Q: What does DFT-r2SCAN give for a Zn atom (bonded to 5 O; 3.70 Å from the defect) at interstitial H (charge +1; as a hydroxyl; nearest metals Zn at 2.4 Å, Ga at 2.6 Å, Ga at 2.6 Å, In at 3.1 Å and Zn at 3.2 Å) in amorphous InGaZnO4 of low density (5.53 g/cm³) (remark: such values missed their lab check; a learned potential made the glass)?
A: The quadrupole coupling C_Q of ⁶⁷Zn is -20.6 MHz and the field-gradient asymmetry η is 0.59.